Simulation summary

1. reaction Ni(acac)2* + H* → Ni(acac)* + Hacac* on Al/Ni-terminated NiAl(110), Hacac: acetylacetone (enol), acac: acetylacetonate: RPBE//rev-vdW-DF2 (remark: this method puts whole depositions too far uphill) ΔEr (each adsorbed species calculated separately) 0.54 eV
2. the reaction CH3CCHC(CH2)O* → CH3CCHCCH2* + O* on Sc/Si-terminated ScSi(010) (axes c < a < b): RPBE//rev-vdW-DF2 (remark: not checked against measurements; the program warned about an electronic state) ΔEr (each adsorbed species calculated separately) -0.23 eV
3. bare Cu(111) surface, reaction BuSH → SBu* + H* (by S-H scission; BuSH = butanethiol), supercell area of 0.88 nm²: optB88-vdW//r²SCAN+rVV10 (remark: not checked against measurements) ΔE, separated reactants → adsorbed products, annealed surface -1.44 eV
4. the reaction SiH3F* → SiH3* + F* on W(110): rev-vdW-DF2 (remark: not checked against measurements) ΔEr (each adsorbed species calculated separately) 0.31 eV
5. amorphous Al2O3 with 7.2 OH per nm², reaction [C2H5O]* + Mo(PhEt)2 → [C2H5O]Mo(PhEt)* + PhEt (Mo(PhEt)2 = bis(ethylbenzene)molybdenum) at a full inhibitor layer of ethanol (bound by EtOH + OH* → C2H5O* + H2O; 5.4 per nm²), 1.11 nm² cell: r²SCAN+rVV10 (remark: not checked against measurements; one patch of a glass that a learned potential made; the separated products may be too high; the slab has a lower form) reaction energy from the separated reactants to the separated products 2.13 eV
6. surface reaction Ti(NH2)I4_ads → Ti(NH2)I3_ads + I_ads on TiN(100), N/Ti termination: r²SCAN+rVV10//rev-vdW-DF2 (remark: this method puts whole depositions too far uphill) ΔEr (each adsorbed species calculated separately) -1.22 eV
7. loss of the acetylacetonate ligand from Al(CH3CH(CH2)CH3)(acac)* to give Al(CH3CH(CH2)CH3)* and acac* on Al/Rh-terminated RhAl(110), acac: acetylacetonate: optB88-vdW//rev-vdW-DF2 (remark: this method puts whole depositions too far uphill) ΔEr (each adsorbed species calculated separately) 0.97 eV
8. dehydrated surface of amorphous SiO2 bearing strained, exposed Si centers and 1.4 free OH groups per square nanometer, reaction O-H* + AsH3 → O-AsH2* + H2, supercell area of 1.45 nm²: optB88-vdW//r²SCAN+rVV10 (remark: not checked against measurements; one patch of a glass that a learned potential made; the slab has a lower form) reaction energy from the separated reactants to the adsorbed products 0.01 eV, reaction energy from the separated reactants to the separated products 0.05 eV, energy of desorption of the volatile product 0.04 eV
9. SiCl2(ads) → SiCl(ads) + Cl(ads) on Mo(110) at a Si precoverage of 14.3 nm⁻², A = 1.12 nm²: rev-vdW-DF2 (remark: not checked against measurements; the surface itself rearranges; the layer rearranges into a higher form than its reference, and a lower one may exist) ΔEr (each adsorbed species calculated separately) -0.17 eV
10. dissociation of adsorbed SiBr3I into SiBr3* and I* on Si-terminated C54 TiSi2(111): rev-vdW-DF2 (remark: not checked against measurements) ΔEr (each adsorbed species calculated separately) -1.26 eV
11. *TaF5 + *AlI2 → *TaF4 + *AlFI2 on Al-terminated Al3Ta(110): RPBE//rev-vdW-DF2 (remark: this method puts whole depositions too far uphill) ΔEr (each adsorbed species calculated separately) -0.83 eV
12. Si44N62H26 model of a-SiN:H with 20% hydrogen content, reaction Si-H + NH3 → Si-NH2 + H2 of one molecule with one Si-H bond, attack at a single representative 1.48 Å bond, on a four-coordinate Si with H at 1.48 Å and N at 1.73, 1.74 and 1.81 Å, departing H bound to 1 Si: PBE0-D3(BJ) on r²SCAN+rVV10 geometries (remark: the same calculation in r2SCAN+rVV10 missed its lab check on reaction energies; the glass is a bond-switching model; includes a lasting rearrangement of the glass) reaction energy E_rxn (w.r.t. the isolated molecule and bare glass, by-product outgassed, negative if downhill) -0.34 eV
13. CoSi(100) surface reaction SiCl3N(C(CH3)(NCH(CH3)2))(CH(CH3)2) → iPr-amd + SiCl3 (Co/Si termination, all species adsorbed), iPr-amd: N,N'-diisopropylacetamidinate: r²SCAN+rVV10//rev-vdW-DF2 (remark: not checked against measurements; a lower, chelated state may have been missed; the slab's lower magnetic state isn't used) ΔEr (each adsorbed species calculated separately) -2.00 eV
14. HBr* dissociation into Br* and H* on the Si-terminated (10-11) surface of hexagonal MoSi2: rev-vdW-DF2 (remark: not checked against measurements; the surface itself rearranges) ΔEr (each adsorbed species calculated separately) -1.60 eV
15. reaction Ti(N(CH3)2)(Cp)* → Ti(Cp)* + N(CH3)2* on Al-terminated Al3Ti(110): RPBE//rev-vdW-DF2 (remark: this method puts whole depositions too far uphill) ΔEr (each adsorbed species calculated separately) -0.35 eV
16. amorphous Ta2O5 with 4.7 OH/nm², reaction O-H* + Mo(NMe2)4 → O-Mo(NMe2)3* + HNMe2 (with further changes of bonds; Mo(NMe2)4 = tetrakis(dimethylamido)molybdenum), supercell area of 1.27 nm²: HSE06-D3(BJ)//r²SCAN+rVV10 (remark: not checked against measurements; its electronic state is in doubt; one patch of a glass that a learned potential made; other bonds change too; the slab has a lower form) reaction energy from the separated reactants to the separated products -2.72 eV
17. amorphous HfO2 with 6.7 OH/nm², reaction HfCl4 → HfCl3* + Cl* at a full inhibitor layer of methanesulfonic acid (bound by MeSO3H + OH* → CH3SO3* + H2O; 4.2 per nm²), less one molecule per cell,, supercell area of 1.19 nm²: ωB97M-V//r²SCAN+rVV10 (remark: not checked against measurements; one patch of a glass that a learned potential made; other bonds change too; the reference layer relaxed to a lower form) reaction energy from the separated reactants to the adsorbed products -0.80 eV
18. β-Si3N4(0001) with 6.0 NH2 and 6.0 NH per nm², reaction N-H* + Si2Cl6 → N-SiCl3* + SiHCl3 (first ligand exchange; SiCl3 = trichlorosilyl), 1.50 nm² cell: ωB97M-V//r²SCAN+rVV10 (remark: not checked against measurements) reaction energy from separated reactants to separated products -1.32 eV, pre-desorption reaction energy, from separated reactants to adsorbed products -1.92 eV, energy required to desorb the gaseous product 0.60 eV
19. bare Ru(0001) surface, reaction [C2H3O2]* + Hf(NMe2)4 → NMe2* + [C2H3O2]Hf(NMe2)3* (Hf(NMe2)4 = tetrakis(dimethylamido)hafnium) at a full inhibitor layer of acetic acid (bound by AcOH → C2H3O2* + ½ H2; 7.6 per nm²), less one molecule per cell,, supercell area of 1.57 nm²: r²SCAN+rVV10 (remark: not checked against measurements; a product has no bond to the surface, and might desorb) reaction energy from the separated reactants to the adsorbed products -0.76 eV
20. bare AlN(10-10) facet, reaction Hf(NMe2)4 → Hf(NMe2)3* + NMe2* (dissociative adsorption), surface supercell of 0.93 nm²: HSE06-D3(BJ)//r²SCAN+rVV10 (remark: not checked against measurements) energy change on going from the separated reactants to the product -5.75 eV, E(product, best site found) − E(separated reactants) -6.15 eV
21. CHNH* dissociation to HCN* + H* at the (111) surface of rhodium: rev-vdW-DF2 (remark: not checked against measurements) ΔEr (each adsorbed species calculated separately) 0.20 eV
22. otherwise H-terminated Si(001)-2×1 with +3.0% in-plane strain, reaction Cl* + H* → HCl(g) (recombinative desorption; both atoms leave one Si atom) with both atoms from the first of two neighbouring top atoms that aren't dimerised (SiH-Cl and SiH-H), surface supercell of 2.51 nm²: HSE06-D3(BJ)//r²SCAN+rVV10 (remark: not checked against measurements) ΔE to the non-interacting products (reaction energy) 2.54 eV, energy of reaction to the adsorbed products (desorption not included) 2.21 eV, energy required to desorb the gaseous product 0.33 eV
23. reaction Zr(N(CH3)2)4* → Zr(N(CH3)2)3* + N(CH3)2* on Si-terminated ZrSi2(021) (axes c < a < b): rev-vdW-DF2 (remark: this method puts whole depositions too far uphill) ΔEr (each adsorbed species calculated separately) -1.02 eV
24. the reaction CCHC* → CHC* + C* on Si-terminated HfSi(210) (axes b < c < a): rev-vdW-DF2 (remark: not checked against measurements; the surface itself rearranges) ΔEr (each adsorbed species calculated separately) 1.07 eV
25. splitting of surface-bound CH3CC into surface-bound CH2CC and one hydrogen adatom on the (001) face of beta-Mo2N terminated by molybdenum and nitrogen: r²SCAN+rVV10//rev-vdW-DF2 (remark: not checked against measurements; the program warned about an electronic state) ΔEr (each adsorbed species calculated separately) -0.50 eV
26. the reaction CCN* → C2* + N* on Ir(211): rev-vdW-DF2 (remark: not checked against measurements) ΔEr (each adsorbed species calculated separately) -0.79 eV
27. the reaction Ta(CH2)(CH3)2Cl2* → Ta(CH3)2Cl2* + CH2* on N-terminated ε-TaN(10-11): rev-vdW-DF2 (remark: this method puts whole depositions too far uphill) ΔEr (each adsorbed species calculated separately) -0.56 eV
28. surface reaction Hf(NH2)Br_ads → Hf(NH2)_ads + Br_ads on HfN(100), Hf/N termination: RPBE//rev-vdW-DF2 (remark: this method puts whole depositions too far uphill; the program warned about an electronic state) ΔEr (each adsorbed species calculated separately) 0.82 eV
29. surface step Al(CH3)3* + ScBr3* → Al(CH3)3Br* + ScBr2* on the Al/Sc-terminated (111) face of Al3Sc: RPBE//rev-vdW-DF2 (remark: this method puts whole depositions too far uphill; an adsorbate has partly split) ΔEr (each adsorbed species calculated separately) 0.90 eV
30. amorphous Si2N2O functionalized with NH2 at 1.7/nm², OH at 3.4/nm² and NH at 3.4/nm², reaction O-H* + SiH3Me → O-SiH2Me* + H2 (SiH3Me = methylsilane), supercell area of 1.18 nm²: rev-vdW-DF2//r²SCAN+rVV10 (remark: not checked against measurements; its edge-sharing tetrahedra may be unusually reactive; one patch of a glass that a learned potential made; the slab has a lower form) reaction energy from the separated reactants to the separated products -1.08 eV
31. amorphous MoO3 with 4.1 OH/nm² (model of the native oxide on Mo), reaction Hf(NMe2)4 → Hf(NMe2)3* + NMe2* (Hf(NMe2)4 = tetrakis(dimethylamido)hafnium), supercell area of 1.46 nm²: rev-vdW-DF2//r²SCAN+rVV10 (remark: not checked against measurements; one patch of a glass that a learned potential made) reaction energy from the separated reactants to the adsorbed products -2.74 eV
32. Si0.5Ge0.5(100)-(2×1), with one H on each dimer atom, etch step (*Si)GeH3 + *Si-H → *Si + *Si + GeH4(g) (GeH4 leaving, with a neighbour's H; once the site has reacted with 2 H2), at the Ge that starts bonded to H at 1.53, H at 1.53, H at 1.54 and Si at 2.39 Å, whose 2.39 Å bond breaks, 1.22 nm² cell: HSE06-D3(BJ)//r²SCAN+rVV10 with a ωB97M-V cluster correction (remark: r2SCAN+rVV10 missed its lab check on desorption; may include the relief of strain in an etched pit; one random arrangement of the alloy) reaction energy E_rxn with the separated products as the final state 2.29 eV, E_des of the gaseous product 0.36 eV